DFT results

## Mn(HSO4)2·H2O (No. 14)
r²SCAN+U+rVV10 results
electron m* at 2° relative to the c axis: 0.54 m₀
conduction-band effective mass normal to that direction: 0.52 m₀